Calculated properties

PBEsol+D3 run on Rb [Im-3m] finished: second-order elastic constant C44 = 2.44 GPa, VRH Poisson's ratio = 0.332; vs experimental value: C44 1.71 GPa (cubic, single crystal, 170 K), Poisson's ratio 0.3 (bcc)
r2SCAN meta-GGA run on hexagonal Cu1 O1 [P63mc] finished: power reflection coefficient at 589 nm = 39.19 %, n at 589 nm = 1.103, k at 589 nm = 1.683, n at 193 nm = 1.542, k at 193 nm = 0.450; vs experimental value: Cu1 O1 (C2/c): refractive index 2.63 (at 589 nm, 298 K)
DFT-LDA run on monoclinic C2 F3 N1 [P21/c], at 1.5 GPa (remark: doubtful) finished: harmonic average of the effective mass of holes over crystal directions = 5.385 m0
HSE06 hybrid DFT run on rhombohedral Ba1 Ca1 Zn2 [R3m] (remark: without LO-TO splitting) finished: highest Γ-point phonon frequency = 152 1/cm
r2SCAN meta-GGA run on Co3AsO8 [R-3m], at 20 GPa finished: spin polarization near the Fermi level = -92.26 %, highest spin moment of any atom = 0.527 μB
DSH run on monoclinic Au2 Na1 Rb3 Sb2 [Pm] finished: theoretical minimum direct band gap = 1.679 eV
DFT (PBEsol) run on TiCo2PtAl2 [Amm2], on the lattice of TiCo2NiAl2 finished: D(E) averaged from about 0.2 eV below to about 0.2 eV above E_F = 0.737 states/eV per atom, spin polarization near the Fermi level = -9.41 %, highest spin moment of any atom = 0.200 μB
r2SCAN meta-GGA run on trigonal Al1 As2 Ga1 [P3m1] finished: atomic volume = 23 Å³/atom
DFT-LDA run on In2ZrCl6 [P-31m], at 6 GPa finished: atomic volume = 23 Å³/atom
PET-OMat-S (machine-learned potential) run on rhombohedral Cu2 Pd4 Si1 Y1 [R-3m], +1.5% biaxial strain in the (0001) plane finished: atomic volume = 16 Å³/atom
r2SCAN+D3(BJ) run on monoclinic C6H6N2O4S [Cc], +2.25% shear strain between [001] and [010] finished: strain energy per atom = 0.053 meV per atom, shear stress τ = 0.061 GPa
EAM (force field) run on orthorhombic Al1 Pd5 [Pmmn] finished: VRH shear modulus G = 43.73 GPa, E_Hill = 120.3 GPa, VRH Poisson's ratio = 0.376, polycrystalline longitudinal sound velocity = 4.617 km/s, speed of sound (shear waves, polycrystal) = 2.060 km/s, θ_D from elastic constants = 280.5 K
DFT (PBEsol) run on tetragonal Ag1 La1 Mg1 Si2 [I-4m2] finished: D(E) averaged from about 0.2 eV below to about 0.2 eV above E_F = 0.475 states/eV per atom
mBEEF run on NbMoW5 [Cm], +3% biaxial strain in the (001) plane finished: D(E) averaged from about 0.2 eV below to about 0.2 eV above E_F = 0.416 states/eV per atom
r2SCAN meta-GGA run on orthorhombic Hf4 N6 Nb1 W1 [Amm2] finished: bulk elastic modulus = 296 GPa
HSE06 hybrid DFT run on trigonal Al1 Si2 Y1 [P-3m1] finished: D(E) averaged from about 0.2 eV below to about 0.2 eV above E_F = 0.258 states/eV per atom
r2SCAN meta-GGA run on Sr3WO6 [C2/m] finished: E_onset (α = 10 μm⁻¹) = 4.012 eV, power reflection coefficient at 589 nm = 13.38 %, n at 589 nm = 2.154, k at 589 nm = 0.000, n at 193 nm = 1.579, k at 193 nm = 0.612
DFT (PBEsol) run on TaNbBi2P2 [Pm] finished: lowest optical-branch frequency at the BZ center (negative for an imaginary mode) = 46.89 1/cm
DFT (PBEsol) run on tetragonal Mn4 Rh1 Ta5 [P4/mmm] (remark: without LO-TO splitting) finished: highest Γ-point phonon frequency = 284 1/cm
r2SCAN meta-GGA run on KMn3O6 [C2/m] finished: highest spin moment of any atom = 2.560 μB
HSE06 hybrid DFT run on Pb2SnHg2Se5 [I4mm] (remark: doubtful: it includes the strain energy of another functional's geometry) finished: formation energy = -0.3 eV atom⁻¹
DFT (PBEsol) run on cubic Cr1 Ru3 [Pm-3m] finished: second-order elastic constant C44 = 239.9 GPa, VRH Poisson's ratio = 0.266, polycrystalline longitudinal sound velocity = 7.040 km/s, speed of sound (shear waves, polycrystal) = 3.977 km/s, θ_D from elastic constants = 561.1 K
LAK run on PbPdPt2O6 [Cmmm] finished: formation energy = -0.9 eV atom⁻¹
DFT (PBEsol) run on monoclinic La2 Li1 O6 Ru1 [C2/m] (remark: doubtful: the gap is so narrow that the bands may be crossed or inverted) finished: theoretical energy band gap = 0.1 eV